Relaxed structures from a DFT study of interstitial O near the interface of amorphous HfO2 on amorphous In3GaZn2O8

They can include metastable forms and reference structures, such as a clean host or a free molecule. Learned potentials proposed many of the starting structures, and made any amorphous part.

A periodic cell (Ga20Hf80In60O321Zn40, charge +2), relaxed in HSE06:
521
Lattice="11 11 0 -11 11 0 0 0 26.6804" pbc="T T T"
O 5.211 14.383 0
In 1.73 9.225 0.248
O 4.309 5.734 0.344
O 4.334 16.88 0.326
In 1.678 20.252 0.26
O 5.019 11.015 0.501
O -6.002 11.077 0.538
O 3.472 8.248 0.733
O -7.548 8.34 0.709
Ga 0.838 4.028 0.812
Ga 0.828 15.097 0.752
In -1.346 1.812 0.942
In -1.372 12.854 0.944
O -0.495 16.421 0.921
O -0.476 5.366 0.953
O 0.477 7.718 1.089
Zn 4.906 12.834 1.101
Zn -5.893 12.931 1.074
O 0.336 18.851 1.142
O -3.951 5.395 1.387
Zn 6.877 7.386 1.419
Zn -4.075 7.453 1.429
O -3.541 9.662 1.447
O 7.411 9.66 1.44
O -3.999 16.293 1.459
O -2.096 7.367 1.592
O -2.18 18.347 1.561
In -1.389 9.415 1.788
In -9.008 11.961 1.805
In -1.42 20.389 1.77
In -6.164 9.543 1.934
In 4.813 9.497 1.916
O 0.674 10.167 1.875
O 0.575 13.614 1.916
O 0.69 21.29 1.906
O 0.592 2.541 2.001
Zn 7.159 11.5 2.038
In 1.815 11.924 1.958
Zn 5.738 15.147 2.007
O 1.926 16.104 1.957
O 1.929 4.99 2.072
In 3.657 6.497 2.13
In 3.635 17.584 2.111
Zn -3.769 11.423 2.245
In -2.133 5.264 2.347
Ga 0.72 6.418 2.403
O 9.185 11.416 2.442
O 3.465 13.142 2.443
O -7.427 13.21 2.402
O 6.379 13.312 2.4
In -2.118 16.291 2.365
Ga 0.71 17.492 2.393
O -1.754 11.432 2.482
O -4.585 13.286 2.545
Zn -5.082 15.138 2.506
O -5.63 7.665 2.75
O -1.876 3.203 2.789
O 5.375 7.625 2.793
O -1.841 14.231 2.783
O 3.069 10.387 2.913
O -7.88 10.479 2.918
O 2.084 18.427 3.237
O 2.102 7.309 3.3
Zn 3.024 14.857 3.259
O 4.618 16.04 3.326
Zn 2.999 3.799 3.353
O 5.704 10.762 3.404
O 4.572 5.032 3.509
O -5.192 10.694 3.504
O -0.52 16.999 3.649
O -0.488 5.891 3.683
In 1.517 9.211 3.69
In 1.502 20.329 3.66
Zn 4.134 11.848 3.826
Zn -6.684 11.905 3.753
O -0.734 9.088 3.886
Zn 7.573 13.496 3.877
O -0.81 20.153 3.881
In -0.097 3.406 4.035
Zn -3.225 13.425 3.971
In 0.005 14.352 4.003
O -3.094 5.664 4.237
O 0.674 12.267 4.293
O -3.109 16.668 4.276
In 9.816 11.156 4.438
In -1.059 11.115 4.519
In -5.227 6.546 4.592
O 0.433 1.362 4.686
In 5.783 6.585 4.692
In -1.769 7.387 4.66
In -1.744 18.412 4.696
O -3.729 8.093 4.848
O 1.849 15 4.751
O -2.988 11.673 4.944
O 7.856 11.694 4.909
O 1.859 3.781 4.965
O 7.283 8.13 4.966
In 6.534 9.973 5.104
In -4.373 9.929 5.292
O -7.319 12.445 5.437
O 3.488 12.325 5.525
O 7.037 14.157 5.638
O -1.189 14.685 5.649
O 3.814 17.877 5.63
O -1.237 3.757 5.7
O 3.832 6.935 5.691
O -9.194 9.314 5.68
O 1.862 9.325 5.743
O -3.925 14.09 5.681
Ga -2.935 4.718 5.859
Ga -2.909 15.647 5.862
In -9.176 12.819 6.185
In 2.593 16.24 6.234
In 2.632 5.32 6.268
O -4.707 5.542 6.339
O -6.292 9.718 6.271
O 4.795 9.734 6.305
In 1.539 12.068 6.251
Ga -7.668 8.472 6.385
O -4.719 16.488 6.375
O -1.099 7.908 6.542
Ga 3.367 8.511 6.526
O -0.353 11.008 6.521
O -0.854 18.711 6.533
O 9.699 10.817 6.686
O 8.764 9.781 6.864
Ga -6.737 11.408 6.881
Ga 4.288 11.423 6.925
In -3.38 12.408 6.946
In 7.693 12.563 6.864
Zn -5.499 14.57 6.871
Zn 5.508 14.615 6.883
Zn 0.315 9.15 6.965
Zn 0.594 19.88 7.119
O -3.594 10.345 7.185
O 7.502 10.351 7.203
O 5.671 12.509 7.393
O -5.423 12.557 7.423
O 3.77 4.145 7.486
O -2.244 5.355 7.487
O 1.025 5.537 7.49
O 3.832 15.235 7.506
O -2.221 16.28 7.481
O 1.037 16.445 7.531
In -0.478 4.055 7.708
In -0.427 14.93 7.672
O -8.289 11.447 7.827
O 0.787 2.283 7.924
O 2.776 11.249 7.917
O 0.854 13.199 7.913
Ga -1.797 18.008 7.918
Ga -1.878 7.09 7.953
O -1.914 2.34 8.091
O -1.931 13.281 8.08
O 2.592 19.19 8.079
Zn -4.632 6.069 8.166
O 2.848 8.109 8.246
Zn -4.552 17.034 8.195
In -0.645 0.648 8.634
In -0.688 11.556 8.568
O -3.488 7.588 8.743
O -3.41 18.582 8.676
O -4.665 15.056 8.809
O 6.337 15.085 8.798
O 0.457 20.839 8.811
O 0.484 9.743 8.851
Zn 1.471 6.738 9.002
Zn 1.464 17.67 9.017
In -3.986 9.704 9.088
In 7.076 9.587 9.244
O -0.606 7.023 9.291
O -0.578 18.016 9.296
Zn -5.598 12.307 9.421
Zn 5.483 12.32 9.437
Zn -8.858 12.942 9.365
Zn 2.147 12.918 9.354
In 4.322 4.46 9.534
In -8.358 9.823 9.479
In 2.587 9.76 9.54
O -6.075 10.373 9.547
O 5.139 10.375 9.584
In 4.313 15.459 9.559
O -1.952 10.023 9.719
O -3.726 12.161 9.722
In -2.982 14.316 9.746
In -2.988 3.38 9.788
O -0.973 4.248 9.812
O -5.745 6.429 9.819
O 5.316 6.402 9.842
O 9.044 10.056 9.787
O 7.34 12.286 9.771
O -0.969 15.214 9.784
O 4.015 13.433 9.87
O -7.008 13.463 9.905
O 2.685 5.654 10.233
Ga -0.505 8.797 10.262
O 2.669 16.663 10.254
Ga -0.495 19.81 10.261
O -0.564 12.175 10.519
O -0.563 1.223 10.57
O 1.322 8.025 10.703
O -8.7 11.447 10.713
O 2.328 11.435 10.734
O 1.318 19.078 10.659
Ga -1.214 5.914 10.79
Ga -1.202 16.884 10.776
In -4 7.077 10.972
In 3.803 7.164 11.137
O -4.386 9.096 11.126
In -3.998 17.985 11.088
O 1.645 2.971 11.174
O -3.009 5.279 11.166
O 1.663 13.953 11.166
O -2.98 16.221 11.173
In 3.793 18.165 11.18
O -1.851 7.668 11.334
O 6.636 8.995 11.26
In -2.461 11.545 11.253
In 8.546 11.624 11.314
O -1.846 18.639 11.317
O -7.455 9.137 11.535
O 3.584 9.137 11.494
Ga -5.871 10.126 11.545
In -0.381 3.05 11.639
Ga 5.173 10.112 11.579
In -0.384 14.01 11.569
O -2.492 13.668 11.747
O -2.472 2.737 11.806
Zn -10.217 11.382 11.886
Zn 0.776 11.377 11.861
In -7.443 12.926 11.933
In 3.573 12.911 11.914
O 4.034 4.058 12.123
In 2.034 4.788 12.1
O -0.19 9.678 12.082
O 4.061 15.069 12.082
In 2.037 15.765 12.106
O -0.199 20.684 12.08
O -0.124 5.248 12.169
O -5.595 11.876 12.214
O 5.432 11.878 12.223
O -0.119 16.21 12.153
O -5.569 6.744 12.55
O 5.391 6.725 12.574
In 1.321 8.306 12.785
In 1.328 19.319 12.758
Zn -2.965 4.243 12.924
Zn -2.953 15.154 12.915
O -2.938 10.679 13.029
O 8.057 10.683 13.044
In -1.867 8.79 13.104
O 2.611 17.594 13.13
In -1.88 19.783 13.075
O -0.188 1.504 13.175
O 2.604 6.591 13.156
O -0.171 12.518 13.153
Ga 4.96 5.073 13.298
Ga 4.979 16.089 13.273
O -8.413 11.985 13.537
O 2.616 12.004 13.548
O -5.799 9.85 13.662
O 5.194 9.856 13.671
O -4.611 15.079 13.806
O 6.385 15.082 13.81
O -0.294 18.476 13.829
O 1.219 3.922 13.937
O -0.297 7.488 13.866
O 1.243 14.929 13.945
Zn -5.119 8.049 13.994
Zn 5.879 8.054 13.992
O -3.263 7.74 14.109
O -3.268 18.7 14.066
Hf -4.638 11.409 14.214
Hf 6.357 11.421 14.231
Zn -7.629 10.364 14.329
Zn 3.366 10.374 14.342
O -1.801 4.602 14.425
Hf -0.025 5.578 14.382
O -1.798 15.575 14.409
Hf -0.031 16.57 14.362
O 2.241 8.763 14.645
O 2.235 19.761 14.632
Hf 1.187 2.025 14.697
Zn -1.205 11.739 14.704
Zn 9.791 11.725 14.73
Hf 1.198 13.031 14.686
O 4.315 5.297 15.027
O 4.313 16.305 14.999
O -5.788 12.919 15.095
O 5.207 12.927 15.106
Hf 3.132 18.007 15.345
Hf 3.14 7.003 15.355
O -10.502 10.953 15.401
O 0.5 10.953 15.385
O -2.922 11.463 15.387
O 8.07 11.463 15.4
Zn -2.708 6.721 15.587
Zn -2.714 17.718 15.572
O -0.552 2.446 15.672
O -6.105 7.979 15.678
O 4.9 7.979 15.676
O -0.544 13.443 15.665
O 1.489 5.915 15.82
Hf -5.169 14.893 15.783
Hf 5.815 14.903 15.786
O 1.483 16.917 15.803
O -5.131 10.76 16.179
O 5.858 10.765 16.186
O -8.53 13.381 16.227
O 2.468 13.373 16.234
O -0.992 16.95 16.239
O -0.989 5.956 16.259
O -7.877 10.716 16.283
O 3.119 10.719 16.293
Hf -1.746 3.869 16.443
O -4.051 5.455 16.393
O -3.509 13.81 16.393
O 7.48 13.816 16.396
Hf -1.736 14.866 16.438
O -4.043 16.45 16.389
Hf -9.623 9.736 16.685
Hf 1.368 9.745 16.682
Hf -6.654 12.207 16.847
Hf 4.34 12.212 16.857
O -3.356 7.943 17.073
O 7.647 7.945 17.059
Hf -5.184 8.938 17.206
Hf 5.817 8.938 17.209
O 2.479 18.829 17.248
O 2.493 7.835 17.264
Hf -3.207 11.923 17.318
Hf 7.785 11.93 17.329
O -6.33 14.39 17.345
O -0.199 8.298 17.384
O 4.655 14.398 17.352
O -0.201 19.291 17.381
O 0.142 4.121 17.6
Hf 0.648 6.422 17.645
O 0.149 15.123 17.594
Hf 0.65 17.416 17.633
O -1.521 10.695 17.67
O 9.471 10.695 17.671
Hf 2.021 3.322 17.909
Hf 2.028 14.322 17.912
O -1.751 2.092 18.243
O -2.362 4.666 18.222
O -1.745 13.089 18.245
O -2.353 15.666 18.217
Hf -1.954 8.82 18.347
O -5.051 12.272 18.321
O 5.945 12.278 18.332
Hf -1.954 19.816 18.342
Hf -3.919 6.028 18.358
O -5.686 7.395 18.439
O 5.314 7.396 18.433
Hf -3.912 17.024 18.353
O -6.498 9.902 18.529
O 4.498 9.904 18.531
O -3.773 10.033 18.525
O 7.222 10.03 18.524
O -9.708 10.678 18.476
O 1.293 10.684 18.478
O 2.186 5.189 18.71
O -7.635 12.891 18.674
O 3.367 12.893 18.689
O 2.19 16.192 18.708
O 0.902 2.144 19.125
O 0.904 13.149 19.13
Hf -0.511 0.576 19.227
Hf -0.507 11.579 19.232
O -5.008 15.809 19.334
O 5.983 15.811 19.337
Hf -0.944 3.689 19.434
Hf -7.358 8.156 19.414
Hf 3.622 8.155 19.386
Hf -5.754 13.997 19.44
Hf -0.935 14.689 19.433
O -0.308 5.89 19.506
O -2.647 7.199 19.503
Hf 5.242 14 19.459
O -0.3 16.89 19.506
O -2.643 18.195 19.496
O 1.509 7.732 19.749
O 1.528 18.736 19.76
O -0.977 9.503 20.003
Hf -5.097 10.711 20.032
Hf 5.898 10.702 20.035
O -0.978 20.497 19.998
Hf -8.502 11.69 20.088
Hf 2.508 11.683 20.099
O -4.175 13.431 20.514
O 6.828 13.448 20.524
Hf 1.535 5.793 20.631
Hf 1.544 16.792 20.634
O -1.168 1.953 20.699
O -2.279 4.511 20.737
O 3.629 6.576 20.657
O 2.725 9.719 20.743
O -6.485 12.045 20.721
O 4.524 12.043 20.738
O -1.159 12.955 20.709
O -2.275 15.505 20.734
O 3.64 17.562 20.671
O -8.278 9.733 20.753
O -5.929 9.039 20.908
O 5.079 9.032 20.909
O 0.487 4.005 21.035
O -10.362 11.2 21
O 0.65 11.2 21.006
O 0.499 15.004 21.035
Hf -1.688 6.353 21.131
O -6.703 14.693 21.139
Hf -1.688 17.346 21.135
Hf 0.715 9.086 21.19
O 4.314 14.694 21.18
Hf 0.714 20.086 21.185
O -3.679 10.642 21.394
O 7.329 10.645 21.384
O -8.7 12.936 21.718
O 2.317 12.935 21.729
O 0.112 6.992 21.884
O 0.117 17.985 21.884
Hf -3.508 14.484 21.991
Hf 7.492 14.5 21.999
Hf 0.316 2.159 22.07
O -2.937 7.621 22.103
Hf 0.335 13.159 22.074
O -2.96 18.601 22.094
Hf 4.394 5.491 22.216
Hf 4.395 16.499 22.253
O -4.581 5.224 22.396
O -4.591 16.2 22.39
O 2.261 5.638 22.529
O 2.264 16.634 22.543
Hf 3.909 9.127 22.59
Hf -7.101 9.163 22.596
Hf 8.214 9.513 22.648
Hf -6.845 13.162 22.641
Hf -2.773 9.537 22.667
Hf 4.163 13.155 22.671
O 1.971 8.557 22.817
O -0.761 9.425 22.801
O 1.963 19.571 22.825
O -0.772 20.398 22.791
O -2.133 5.363 23.085
O 4.2 11.024 23.12
O -6.786 11.061 23.118
O -2.145 16.364 23.082
O -2.092 2.619 23.273
O -6.208 7.398 23.273
O 4.807 7.358 23.275
O -4.806 13.367 23.265
O 6.206 13.364 23.278
O -2.116 13.619 23.291
O 4.031 4.056 23.625
O 0.596 0.683 23.71
O 0.623 11.687 23.73
O 4.063 15.055 23.679
O 0.426 3.26 23.823
Hf -3.717 6.596 23.786
Hf 1.353 6.864 23.814
O 0.426 14.252 23.817
Hf -3.748 17.576 23.789
Hf 1.347 17.873 23.811
O 7.272 8.64 24.25
O 8.617 10.898 24.24
O -3.693 8.644 24.269
O -2.376 10.917 24.273
Hf -1.28 15.214 24.544
Hf -1.278 4.219 24.553
O 3.234 12.825 24.586
O -7.789 12.856 24.564
Hf -0.466 10.263 24.689
Hf -3.473 12.722 24.684
Hf 7.559 12.682 24.654
Hf -0.481 21.246 24.67
O -7.258 9.238 24.835
O -0.06 5.912 24.913
O 3.737 9.174 24.852
O -4.851 11.19 24.95
O 6.135 11.199 24.94
O -0.068 16.919 24.905
O -5.237 5.844 24.996
O 5.756 5.795 25.017
O 2.806 6.281 25.043
O 2.817 17.326 25.045
Hf 1.166 1.911 25.24
O 0.602 8.509 25.233
Hf 4.116 11.093 25.247
O 0.587 19.508 25.238
Hf -6.858 11.145 25.253
Hf 1.18 12.918 25.265
O -2.962 3.486 25.485
O -2.569 6.228 25.491
O -2.943 14.511 25.51
O -2.599 17.258 25.483
Hf 3.841 4.307 25.595
Hf -6.501 7.447 25.578
Hf 4.479 7.361 25.589
Hf 3.835 15.422 25.634
Hf 7.292 9.861 26.039
Hf -3.665 9.896 26.052
O -0.158 0.578 26.178
O -0.391 3.124 26.233
Zn -4.125 4.807 26.245
O -1.669 9.141 26.215
O -0.158 11.601 26.195
O -0.394 14.148 26.211
O -1.705 20.15 26.198
O 2.174 3.472 26.34
O -5.696 14.171 26.33
O 2.165 14.545 26.276
Zn -4.234 15.691 26.32
Hf -0.94 7.112 26.373
Hf -0.99 18.107 26.351
O -8.64 11.292 26.458
O 2.369 11.28 26.506
O 6.026 8.294 26.551
O -4.963 8.357 26.555
O 7.946 11.951 26.634
O -3.064 11.976 26.657
